Computed values

1. Ca3FeN3 (Cmcm), (001) surface, 7.4 Å film: HSE06 hybrid DFT (remark: doubtful: it includes the strain energy of another functional's geometry) γ_surf 0.92 J m⁻²
2. CaPb4S5 (Immm), (100) surface, 8.3 Å film: HSEsol (remark: doubtful: it includes the strain energy of another functional's geometry) γ_surf 0.44 J m⁻²
3. TiCo5 (100) surface (Cmmm), thickness t = 3.5 Å: BEEF-vdW (remark: doubtful: it includes the strain energy of another functional's geometry) γ_surf 2.41 J m⁻²
4. Sc8Ta (I4/mmm), (001) surface, 6.7 Å film: r²SCAN+SOC γ_surf 1.31 J m⁻²
5. Ga3N2P (11-20) surface (P3m1), thickness t = 5.1 Å: DFT (PBEsol) γ_surf 0.99 J m⁻²
6. Cr3Rh4 (001) surface (C2/m), thickness t = 11.6 Å: MACE-MPA-0 (machine-learned potential) γ_surf 2.36 J m⁻²
7. La3Bi2Se (P-3m1), (10-10) surface, 3.9 Å film: DFT (PBEsol) γ_surf 1.17 J m⁻²
8. BaPd8P2 (001) surface (C2/m), thickness t = 22.5 Å: HSE06 hybrid DFT (remark: doubtful: it includes the strain energy of another functional's geometry) γ_surf 1.04 J m⁻²